formula; case; method; result
3C-silicon carbide; point defect Ti_C; DD-RSH-CAM; "nearest-neighbour distance dNN of Ti (neighbour: C), charge 0 2.26 Å; Ti dopant offset from the lattice site at q = 0 1.13 Å"
cubic diamond (carbon); point defect Ti_C; r²SCAN; "nearest-neighbour distance dNN of Ti (neighbour: C), charge +1 1.80 Å; Ti dopant offset from the lattice site at q = +1 0.47 Å; nearest-neighbour distance dNN of Ti (neighbour: C), charge 0 1.78 Å; Ti dopant offset from the lattice site at q = 0 0.49 Å"